Calculated properties

Formula & Space group & System & Functional & Electronic DOS in a window of about ±0.4 eV centered on the Fermi energy [states/eV per atom] \\
\hline
Hf₅Fe₂Au intermetallic & I4/mcm & Fe_Au⁰, supercell of 32 atoms & r2SCAN meta-GGA & 0.877 \\